Computed values

* Rb4IrO5 (space group No. 79): r2SCAN meta-GGA distance between the nearest iridium and oxygen atoms 1.85 Å, distance between the nearest rubidium and oxygen atoms 2.75 Å
* Ag5Zn7 (space group No. 12): r2SCAN meta-GGA distance between the nearest silver and zinc atoms 2.69 Å, d_NN(Zn–Zn) 2.72 Å
* Sc3Al3C (space group No. 227): r2SCAN meta-GGA distance between the nearest scandium and carbon atoms 2.34 Å, d_NN(Al–Al) 2.66 Å
* LiRhP2O7 (space group No. 4): r2SCAN meta-GGA distance between the nearest phosphorus and oxygen atoms 1.52 Å, distance between the nearest lithium and oxygen atoms 1.93 Å, distance between the nearest rhodium and oxygen atoms 2.01 Å